Calculated properties

Compound  Symmetry  System  Functional  Remark  Result
surface reaction CH2C(CH)NH* → CH2C(CH)N* + H* over θ-CuAl2(101) (Al/Cu termination)  -  -  optB88-vdW//rev-vdW-DF2  not checked against measurements; a pose that displaces a surface atom is lower  energy change of the surface reaction, each species adsorbed on its own -0.47 eV
homogeneous gas-phase protolytic reaction between SiHI2CH3 and HI producing SiHI3 and CH4  -  -  transition-state theory with Eckart tunneling on ωB97M-V//ωB97X-D3(BJ)  this method missed its lab check on rates  log10 of the high-pressure-limit rate constant (cm³ molecule⁻¹ s⁻¹) at 100 °C -40.8; log10 of the high-pressure-limit rate constant (cm³ molecule⁻¹ s⁻¹) at 200 °C -35.1; log10 of the high-pressure-limit rate constant (cm³ molecule⁻¹ s⁻¹) at 300 °C -31.3; log10 of the high-pressure-limit rate constant (cm³ molecule⁻¹ s⁻¹) at 400 °C -28.6
Cu2Al3  P-3m1  free-standing 0.5 nm thick (0001) film, 5 atomic layers, both faces Al-terminated and cut 0.95 Å above the next Cu layer, 300 K, current along [1-100]  DFT-r2SCAN  not checked against measurements  ballistic conductance per width G/W at -0.2 eV relative to the Fermi level 7.59 G₀/nm; ballistic conductance per width G/W at -0.1 eV relative to the Fermi level 7.61 G₀/nm; ballistic conductance per width G/W at +0.1 eV relative to the Fermi level 6.63 G₀/nm; ballistic conductance per width G/W at +0.2 eV relative to the Fermi level 5.86 G₀/nm
gaseous Ho(O2CtBu)3 in the saturated vapor over solid Ho(O2CtBu)3  -  chain structure, space group P63/m, an ordered model of a disordered crystal  rev-vdW-DF2  this method missed its lab check on differences between like compounds; melting and decomposition are ignored; this method overstates metal-organics' vapor pressures, on average over tenfold; the volume may be wrong, to judge by measurements; a very soft mode may overstate the entropy and pressure; this functional's sublimation energies depend on the pseudopotentials  gas-phase mole fraction at the 1 Torr saturation temperature 0.95
missing O atom near the interface of amorphous La2O3 with amorphous SiO2  -  1.6 Å from interface 1 in a-SiO2, coordinated by 2 Si, E_F at the a-La2O3 VBM, chemical potential referenced to O2 molecules  HISS  one site in one model; a nearby site is lower; a lower state of another sort isn't counted; not checked against measurements  formation energy for a defect charge of +1 4.78 eV
bare Cu(100)  -  band of the antisymmetric deformation of CH3 bonded to N (3 modes per cell) at the reacting site after the step SiMe3(NMe2) → SiMe3* + NMe2*, 1.0 nm² cell  rev-vdW-DF2  such values missed their lab check in r2SCAN+rVV10; the product may have lower forms  ω_harm (intensity-weighted mean) 1436 cm⁻¹
the reaction CoCp(CO)2* → Co(cyclo[CCHCHCHCH])(CO)2* + H* on Co/Si-terminated CoSi(100) precovered with 15.4 H per nm²  -  1.56 nm² cell  RPBE//rev-vdW-DF2  the barrier may be too high, as the path starts above the reactants' lowest state  apparent activation barrier, referenced to the gas-phase reactant 1.13 eV; coverage-induced shift of the transition-state energy from its clean-surface value, both relative to the gas phase 1.58 eV
Nb-doped 2H-MoTe2 (P63/mmc) with 2% of Mo sites substituted (2.6×10²⁰ cm⁻³)  -  bulk layered host at its undoped r2SCAN+rVV10 lattice constants, regularly spaced neutral dopants, without spin-orbit effects  LAK on r2SCAN+rVV10 geometries  not checked against measurements  E_C,K − E_CBM (undoped host) 0.171 eV; doping-induced change in the K conduction-valley energy relative to the CBM 0.005 eV; energy of the K valence-band valley below the valence-band maximum in the undoped host 0.025 eV; change in the K-point valence valley depth below the VBM due to doping -0.008 eV
aqueous cleavage of the Si-O bond of SiF-O at a corner of the prism Si6O9, on the edge between its two triangles, whose other corners bear H (a cluster model of SiO2) by F⁻  -  explicit solvation by 3 further H2O, 1 mol dm⁻³ etchant, by an associative mechanism  ωB97M-V/SMD//B3LYP-D4  this method missed its lab check  electronic energy change from the isolated reactants to the product complex -82.0 kJ mol⁻¹
amorphous oxide of In and Ga in the atomic ratio 1:5  -  O atom (neighbours Ga at 1.93 Å (which has 5 O), Ga at 1.96 Å (4 O), In at 2.10 Å (6 O), In at 2.28 Å (6 O); 3.58 Å from the defect) at an O vacancy (charge +2; the missing O was bonded to 3 Ga; nearest metals Ga at 1.6 Å, Ga at 2.4 Å, Ga at 3.1 Å, In at 3.3 Å and Ga at 3.6 Å)  LAK on r2SCAN geometries  such values missed their lab check; a learned potential made the glass; includes a lasting rearrangement of the glass  ¹⁷O QCC (C_Q) 3.84 MHz; η_Q 0.16
Al8SbAs7  F-43m  K-for-Al substitution, ordered alloy, 16e site, 4 As neighbours at a mean 2.48 Å  DFT-r2SCAN  -  Q_Bader(K), q = 0 0.74 e; Q_Bader(K), q = -2 0.73 e
ZnTe  -  Sb-for-Te substitution, -1 charge state, 1 × 10²⁰ defects per cm³, excluding phonon scattering by free carriers  PBEsol (partly with r2SCAN force constants) + T-matrix and Boltzmann transport  the same calculation in r2SCAN missed its lab check on dopants that give free carriers; the change in the bonds probably reaches beyond the atoms calculated  lattice thermal conductivity κ_L at 300 K in the mass-only approximation for defect scattering 21.6 W m⁻¹ K⁻¹
In-Ga-Zn oxide (amorphous, 2:1:2 metal atomic ratio)  -  O atom (bonded to 2 Ga and 1 Zn; 3.17 Å from the defect) at interstitial H (charge -1; as H on metal; nearest metals Zn at 1.7 Å, Ga at 2.0 Å, Zn at 2.0 Å, Ga at 3.1 Å and Zn at 3.2 Å)  LAK on r2SCAN geometries  such values missed their lab check; a learned potential made the glass; usually not the lowest form at this charge  ¹⁷O QCC (C_Q) 4.55 MHz
reaction Ru(dmbd)(CO)3* → Ru(CH3C(CH2)C(CH2)CH2)(CO)3* + H* on Ru(10-15) precovered with 1.2 dmbd per nm²  -  1.69 nm² cell, dmbd: 2,3-dimethylbutadiene  harmonic transition-state theory on RPBE//rev-vdW-DF2  an adsorbed state may be short-lived; may be too fast, as any rise to the separated fragments isn't counted  log10(k_1/s⁻¹), forward step, T = 200 °C 0.0; log10(k_1/s⁻¹), forward step, T = 300 °C 1.9; log10(k_1/s⁻¹), forward step, T = 400 °C 3.3
Si3N4(0001) (β phase) covered by NH2 at 6.0 per nm² and NH at 6.0 per nm²  -  etch step (*N)2(*NH)SiF + HF(g) → (*N)2SiF2···*NH2 (HF adding across the Si-N back bond (to *NH)), A = 1.50 nm² per surface cell  transition-state theory on ωB97M-V//r2SCAN+rVV10 with a CCSD(T) cluster correction  r2SCAN+rVV10 missed its lab check on barriers  log10 of the pseudo-first-order rate constant in s⁻¹ per free site, from the gas at 1 Torr and 250 °C -6.3; log10 of the pseudo-first-order rate constant in s⁻¹ per free site, from the gas at 1 Torr and 600 °C -2.8; log10 of the surface reaction rate constant in s⁻¹ at 25 °C, from the adsorbed state -13.1; log10 of the surface reaction rate constant in s⁻¹ at 250 °C, from the adsorbed state -2.1; log10 of the surface reaction rate constant in s⁻¹ at 600 °C, from the adsorbed state 3.7
the reaction H2O* + O* → 2 OH* on Ir(211) precovered with 9.1 O per nm²  -  1.09 nm² cell  optB88-vdW//rev-vdW-DF2  not checked against measurements; the layer rearranges into a higher form than its reference, and a lower one may exist; the layer has a lower arrangement that the search missed; the search may have missed a lower arrangement of the layer  energy change of the surface reaction, each species adsorbed on its own 0.05 eV
isolated slab with 6 metal-atom layers built from bulk P21/c Hf0.5Zr0.5O2 in the (001) orientation  -  layer-ordered Hf/Zr, (2×1) surface cell, no adsorbates, 1 Ca on Hf sites with 1 O vacancy per 53 Å² cell, dopants in the first cation layer on the face with the lower pre-doping vacuum level  r2SCAN+rVV10  this method missed its lab check  E(Ca at site) − E(Ca at mid-film), negative if favorable -2.021 eV per Ca
HfN  Fm-3m  dissolved Os, chemical potentials bounded by the elemental phases or spontaneous vacancy formation, competing compounds not considered  optB86b-vdW on r2SCAN geometries  not checked against measurements  Hf-rich equilibrium activation enthalpy of interstitial diffusion, with its most stable site as the zero of energy 6.03 eV; N-rich equilibrium activation enthalpy of interstitial diffusion, with its most stable site as the zero of energy 7.27 eV
fully strained Al0.25Ga0.75N on (0001) GaN  -  Ga atom (bonded to 3 N at 1.96 to 2.01 Å; 1.9 Å from the defect's centre; 1.6 Å into the Al0.25Ga0.75N from the interface at the Ga face (0001) of GaN) at an N vacancy (charge 0; spin moment 1 μB; 1.0 Å into the Al0.25Ga0.75N from the interface at the Ga face (0001) of GaN) in a stack  PBEsol ΔSCF on HSE06 geometries  atoms' shifts narrowly missed their lab check; one small model of the interface; the alloy is an ordered stand-in  initial-state Ga 2p binding energy shift relative to the same atom in the defect-free structure 0.35 eV; final-state term of ΔE_B(Ga 2p) relative to the same atom in the defect-free model -0.57 eV
gaseous AlCl(OH)2  -  name: chlorodihydroxoaluminium  G0W0@ωB97X-D3(BJ)//ωB97X-D3(BJ)  -  binding energy of occupied level 1, counted from the highest, with levels of like energy grouped 12.2 eV
bare Re(0001)  -  ordered monolayer of the carboxylic acid C7H6O2 (R-COOH → RCOO* + ½ H2, R = phenyl), 3.81 molecules per nm², 2 per cell  optB88-vdW on rev-vdW-DF2 geometries  not checked against measurements; a ring has leant over, and binds through its carbons  energy change per molecule on reaction of the gas with the uncoated surface (negative if energy is released) -1.97 eV
baddeleyite-type HfO2  -  Lu-for-Hf substitution adjacent to a Lu-for-Hf substitution, charge -1, spin 1/2, about C1 symmetry, nucleus: Hf with 7 O at 2.05 to 2.21 Å, 2.1 Å from the atom with the most spin  PBEsol on HSE06 geometries  this charge is never the stable one; the isotropic part lacks core polarization  A_iso(¹⁷⁷Hf) -14.9 MHz; dipolar ¹⁷⁷Hf hyperfine coupling constant T (A∥ = a_iso + 2T) -0.39 MHz
a-InGaZnO4 functionalized with OH at 6.9 groups/nm²  -  surface Ga atom (bonded to 4 O, and to O of the adsorbate; 2.2 Å below the adsorbate-free surface's top heavy atom) beside the adsorbed product of the step O-HfCl3* + H2O → O-HfCl2(OH)* + HCl (earlier: HfCl4 binds at O-H and loses Cl as HCl), surface coverage 0.86 nm⁻²  r2SCAN ΔSCF on r2SCAN+rVV10 geometries  its lab check passed, but had no case like this; one small patch, and a learned potential made the glass; the surface is metastable, as it has a lower form; its calibration, in a metal, may not carry over; the product may have lower forms  Ga 2p3/2 core-level binding energy (CLBE, from the surface's pre-adsorption vacuum level, aligned to one measured peak) 1121.94 eV
formation of the [Sr(C2O4)(OH)(H2O)5]⁻ anion by H⁺ release from aqueous [Sr(C2O4)(H2O)6]  -  ligand, in any protonation state: oxalate  PBE0-D3(BJ)/SMD//B3LYP-D4 with 12 explicit outer waters  the same calculation in ωB97M-V/SMD missed its lab check; the method's mean absolute error on like measurements is 2.2 log units  pK_a at 25 °C 11.5